Calculated properties

O transfer from adsorbed HCOOH to the surface, leaving adsorbed CHOH, on Ir(211) already bearing 1.6 MeCp ligands per square nanometer, supercell area of 1.82 nm²
functional: rev-vdW-DF2
remark: this method missed its lab check on clean surfaces' barriers; any barrier to entering the layer is left out
transition-state energy relative to the gas-phase reactant: -0.53 eV

gaseous WF3Cl3, name: trichlorotrifluorotungsten
functional: G0W0@ωB97X-D3(BJ)//ωB97X-D3(BJ)
remark: not checked against measurements
binding energy of the occupied level numbered 13 from the HOMO, degenerate sets counted once: 17.3 eV
binding energy of the occupied level numbered 14 from the HOMO, degenerate sets counted once: 17.7 eV
binding energy of the occupied level numbered 15 from the HOMO, degenerate sets counted once: 18.7 eV
binding energy of the occupied level numbered 16 from the HOMO, degenerate sets counted once: 25.7 eV
binding energy of the occupied level numbered 17 from the HOMO, degenerate sets counted once: 26.2 eV
binding energy of the occupied level numbered 18 from the HOMO, degenerate sets counted once: 36.8 eV

β-Ga2O3 [C2/m], antimony at the gallium position, charge +1, spin 1/2, on the Ga site with 6 O at a mean 2.00 Å, about Cs symmetry, nucleus: Sb with 6 O at 2.05 to 2.17 Å, part of the defect and with the most spin
functional: DD-PBE0 on HSE06 geometries
remark: this charge is never the stable one
e²qQ/h for ¹²¹Sb: -53.4 MHz
Voronoi atomic spin population ρ: 0.283 electrons

amorphous In-Ga oxide (In:Ga = 1:5), Ga atom (bonded to 5 O; 3.59 Å from the defect) at interstitial H (charge -1; as H on metal; nearest metals Ga at 1.6 Å, In at 2.3 Å, Ga at 3.0 Å, In at 3.1 Å and Ga at 3.2 Å)
functional: HSE06 on r²SCAN geometries
remark: such values missed their lab check; a learned potential made the glass; usually not the lowest form at this charge
⁷¹Ga quadrupole coupling C_Q (eQV_zz/h): -13.2 MHz

Si-I, interstitial arsenic atom, charge state +1
functional: HSE06 (partly with r²SCAN force constants) + T-matrix
remark: not checked against measurements; from a small supercell, whose images affect the defect strongly
frequency of the lowest phonon-scattering resonance, sharp or broad, determined from scattering phase shifts: 2.3 THz

H diffusion along the (20-21)[1-210] symmetric tilt grain boundary in hcp Ru
functional: DFT (r2SCAN)
remark: this method missed its lab check
energy of substitutional H above the most favourable H configuration there: 1.59 eV
relative energy of interstitial H, referenced to the most stable H state there: 0.00 eV

4H-SiC(000-1) with one H on each top C atom, etch step (*Si)3CH + Br(g) → (*Si)3C• + HBr(g) (Br• taking H), 0.98 nm² supercell
functional: HSE06-D3(BJ)//r²SCAN+rVV10 with a CCSD(T) cluster correction
remark: not checked against measurements; on the hexagonally stacked one of this polytype's two terraces; without the halogen atom's spin-orbit coupling
energy of reaction between the separated reactants and the separated products: 0.60 eV

GaN(0001), with OH on three in four of the top Ga atoms and H2O on the rest, reaction O-H* + Si2Cl6 → O-Si(SiCl3)Cl2* + HCl (first ligand exchange; SiCl3 = trichlorosilyl), 1.05 nm² cell
functional: rev-vdW-DF2//r²SCAN+rVV10
remark: not checked against measurements; a more strongly bound state lies off this path; other bonds change too; the polar slab has an unscreened field
E_ads of the unreacted molecule (negative = bound): -0.46 eV

low-cristobalite SiO2(101) (single-silanol coverage: 4.9 nm⁻²), band of the Si-O stretch of OH bonded to Si (mixed with the bend of OH bonded to Si; motion of the slab's own bonds; 8 modes per cell) at the reacting site before the step O-H* + HfBr4 → O-HfBr3* + HBr, 1.6 nm² surface cell
functional: r²SCAN+rVV10
remark: not checked against measurements
infrared intensity per cell for polarization perpendicular to the surface: 620 km/mol

amorphous gallium zinc oxide with an atomic Ga:Zn ratio of 1:2, O atom (bonded to 2 Ga and 2 Zn at 1.86 to 2.24 Å), pristine, quenched model 4
functional: r²SCAN with semicore states
remark: such values missed their lab check; a learned potential made the glass
¹⁷O quadrupole coupling constant (C_Q): -3.60 MHz

uncoated RuO2(110) substrate, ordered monolayer of the sulfonic acid C6H6O3S (R-SO3H → RSO3* + H*, R = phenyl, H* on a surface anion), 3.4 molecules/nm², 2 per cell
functional: BEEF-vdW on rev-vdW-DF2 geometries
remark: not checked against measurements; r2SCAN+rVV10's magnetism here may be an artefact; without spin, though the layer may be magnetic
per-molecule reaction energy ΔE_r (from the uncoated surface and gaseous reactant, ΔE_r < 0 favorable): -2.34 eV

Ga/La co-substituted wurtzite AlN with cation-site fractions of 4.17% Ga and 4.17% La, zero stress, single Al44Ga2La2N48 SQS, homogeneous polarization switching via the nonpolar h-BN-like phase
functional: DFT (r2SCAN)
remark: not checked against measurements
ferroelectric switching energy barrier: 285.3 meV per formula unit
reaction energy of polarization switching, E_final − E_initial, without dopant rearrangement: 1.0 meV per formula unit
½ΔP on switching, c-axis component: 131.1 μC/cm²

cubic MgO [Fm-3m], cobalt at the magnesium position, charge +2, spin 1/2, about D3d symmetry, nucleus: Mg with 6 O at 2.07 to 2.13 Å, 2.99 Å from the atom with the most spin, mean of 12 alike
functional: hybrid DFT (HSE06)
Voronoi atomic spin population ρ: 0.001 electrons

β-Si3N4(0001) with a mixed termination of 6.0 NH and 6.0 F per nm², etch step (*N)SiF3 + COF2(g) → *N(COF) + SiF4(g) (COF2 breaking the last Si-N back bond; once the site has reacted with 2 HF), cell area 1.50 nm²
functional: r²SCAN+rVV10
out-of-plane dipole change per cell at the transition state (relative to the surface before reaction, positive outwards): -0.27 e Å
Δμ_⊥ per cell (outward positive, post-step minus pre-step surface, any gas product gone): -0.11 e Å

amorphous gallium zinc oxide with an atomic Ga:Zn ratio of 5:1, O atom (neighbours Ga at 1.83 Å (which has 4 O), Ga at 1.91 Å (5 O), Zn at 2.03 Å (5 O)), melt-quench model no. 6, without defects, 1 eV smearing, energy calibration from the experimental ZnO peak position
functional: r²SCAN with half a core hole
remark: not checked against measurements; a learned potential made the glass
maximum cross-section σ_max of the 1st of 4 O K-edge absorption peaks: 1.25 Mb
O K-edge XAS intensity at the top of peak 2 of 4 (as a cross section): 0.95 Mb
O K-edge absorption cross section at the 3rd of 4 peaks: 0.68 Mb
cross section at the 4th of 4 maxima in the O K-edge XANES: 0.51 Mb

bare Mo(110) surface, band of the antisymmetric Mo-N stretch of N bonded to C and three Mo (the higher in wavenumber of 2 such; one mode per cell) at the reacting site after the step NMe2* → NMe* + CH3* (earlier: NMe2 is adsorbed alone), 1.1 nm² surface cell
functional: rev-vdW-DF2
remark: the product may have lower forms
avg. bond length (stretching bonds): 2.103 Å

gas-phase dissociation BBr3(NHMe2) → BBr2(NHMe2) + Br
functional: CCSD(T)//ωB97X-D3(BJ)
remark: not checked against measurements
0 K bond dissociation energy: 4.11 eV

cubic CoSi2 [Fm-3m], vacancy-mediated chromium diffusion, replacing cobalt, with a cobalt-site vacancy as its partner
functional: DFT (r2SCAN)
remark: not checked against measurements; an upper bound; activation energies built on it missed their lab check
barrier to long-range 3D migration: 2.65 eV
energy of the highest solute–vacancy exchange transition state above the lowest-energy solute–vacancy pair: 2.15 eV

additional zinc atom in the amorphous Nb2O5 matrix, charge: +2, configurational average over supercells
functional: r²SCAN+rVV10 on r²SCAN geometries
remark: not checked against measurements; a learned potential made the glass
effective migration barrier over 10 Å, measured from the lowest site: 1.15 eV

CF3CCHC(CF3)O* → CF3CCHC(CF2)O* + F* on Al/Cu-terminated θ-CuAl2(101)
functional: rev-vdW-DF2
remark: this method missed its lab check
E_a from the adsorbed reactant: 0.17 eV

initially adsorbate-free p(2×2) buckled-dimer Si0.5Ge0.5(100), bearing 9.8 adsorbed O atoms per nm², reaction O(g) → O(surface), 1.23 nm² supercell
functional: HSE06//r²SCAN+rVV10
remark: r2SCAN+rVV10 missed its lab check on metals; a rebuilt layer, which a real surface needn't reach; one random arrangement of the alloy
average ΔE of reaction over the coverage range from zero to the present coverage: -6.72 eV

clean Ge(001)-2×1, band of the twist of BH2 bonded to two Ge (one mode per cell) at the reacting site after the step BH3(g) → BH2* + H* (at the two atoms of one dimer (bare Ge and bare Ge)), 2.6 nm² cell
functional: DFT (PBEsol)
remark: not checked against measurements; other bonds also changed, which the equation doesn't show; the product may have lower forms
infrared intensity per cell for polarization perpendicular to the surface: 0.0 km/mol

In-N bond breaking by HF(aq) in InN modeled as an In(OH)F(H2O)-NHIn(OH)2(H2O) cluster, with 3 extra explicit water molecules and 1 M etchant, route where the new group first attaches to the metal
functional: ωB97M-V/SMD//B3LYP-D4
remark: this method missed its lab check; the metal has fewer neighbors than in many solids, so may react far more easily than its film; the metal may hold too few waters; ωB97M-V's barriers on metals are below measured ones; forms with a further bridge, which can be much lower, were left out
gas-phase electronic component of the free-energy barrier at 25 °C: 68.1 kJ/mol
continuum solvation contribution to the Gibbs energy of activation at 25 °C: -1.5 kJ/mol
ΔZPE‡ at 25 °C: -1.2 kJ/mol
thermal correction to ΔH‡ at 25 °C (ZPE not included): -3.7 kJ/mol
entropic component of the activation free energy (−TΔS, 25 °C): 6.7 kJ/mol

unsupported 8-cation-layer (011) slab cleaved from ferroelectric o-ZrO2 (Pca21), polar axis [001], F-substituted surfaces, 3 O per 38 Å² on each face exchanged for 2 F apiece
functional: LDA on r²SCAN+rVV10 geometries
remark: not checked against measurements
vacuum level (VL) offset of the +P face with respect to the −P face: -0.32 eV

fluorinated rutile SnO2(110), with 9.3 F per nm², reaction Sn* + 4 F* + 3 Hacnac(g) → Sn vacancy + SnF(acnac)3(g) + 3 HF(g) (acnac = 4-iminopent-2-en-2-olate) at a top Sn atom (originally bonded to 5 O and 1 F), 1.29 nm² cell
functional: RPBE//r²SCAN+rVV10
remark: r2SCAN+rVV10 missed its lab check on which materials etch; sensitive to the slab's thickness
energy change of the overall reaction per etched atom: 3.62 eV

C diffusion along the coincidence interface of Cu(111) with two sheets of 2H-MoS2, 19:12 supercell match, relative rotation 6.6°, with the strain (-0.2% and -0.2%) applied to MoS2
functional: RPBE+D4
remark: the same calculation in r2SCAN missed its lab check; an idealized interface
energy of substitutional C above the most favourable C configuration there: 0.55 eV
relative energy of interstitial C, referenced to the most stable C state there: 0.00 eV

atomic H adsorbed on Si-terminated MnP-type RhSi(011) (axes b < a < c) precovered with 8.2 I per nm², 1.58 nm² cell
functional: optB88-vdW//rev-vdW-DF2
remark: the same calculation in rev-vdW-DF2 missed its lab check on clean surfaces
H2(g)-referenced formation energy: -0.17 eV
adsorption energy relative to that on the clean surface (positive = destabilized): 0.15 eV

CuAu-I ordered InGaAs2 [P-4m2], S on As's site next to Zn on Ga's site, In and Ga in alternate (001) planes (the real alloy is mostly random), charge 0, atom: Zn with 3 As at 2.45 to 2.46 Å and 1 S at 2.58 Å, part of the defect
functional: HSE06 ΔSCF on r²SCAN geometries
remark: such values missed their lab check, which had only other elements; one k-point can split like atoms by about 0.3 eV
Zn 2p core-level binding energy shift relative to substitutional Zn on the Ga site in charge state -1: 0.51 eV

sphalerite (ZnS), chromium at the zinc position, ground-state structure at each charge state q
functional: hybrid DFT (HSE06)
remark: not checked against measurements
relaxation volume in charge state 0: 3.9 Å^3
min. slope of formation energy vs. (001) biaxial tensile strain across orientational variants of the defect, charge 0: -59 meV/%
biaxial strain coefficient of the defect formation energy ((001) plane, tensile positive), highest value over all orientations, charge state 0: 7 meV/%
minimum ∂E_form/∂ε over orientations, uniaxial tension along [110] with lateral relaxation, charge state 0: -30 meV/%
strain derivative of the defect formation energy for uniaxial stress along [110] (tensile strain positive), charge state 0, maximum over defect orientations: 3 meV/%

additional palladium atom in the amorphous Ru37Ta37N26 matrix, largest interstitial voids as initial sites, relaxed, arithmetic mean over sites
functional: DFT (r2SCAN)
remark: this method missed its lab check; a learned potential made the glass; single hops understate the barrier to diffusion
migration barrier of the lowest-energy single hop, relative to its starting site: 1.68 eV
dissolution energy at the saddle point of the lowest-barrier hop, relative to bulk Pd: 2.54 eV

hydroxylated tetragonal SrTiO3(001) (SrO termination, reconstructed) with Sr-Sr bridging OH and lattice OH, after adsorbing 0.8 HCl per nm², reaction HCl(g) → HCl(surface, split or whole), 1.21 nm² supercell
functional: HSE06//r²SCAN+rVV10
remark: not checked against measurements; a rebuilt layer, which a real surface needn't reach
average ΔE of reaction over the coverage range from zero to the present coverage: -1.88 eV

hydrogen interstitial (H_i) in a-In-Ga-Zn-O with In:Ga:Zn = 1:1:4, site mean
functional: HSE06 (relaxed in HSE06) + transition-state theory with r²SCAN prefactors
remark: a learned potential made the glass; not checked against measurements
log10 proton hopping rate [s⁻¹], lowest-E_a jump to a neighboring O, charge +1, 100 °C: 5.4
log10 proton hopping rate [s⁻¹], lowest-E_a jump to a neighboring O, charge +1, 250 °C: 7.5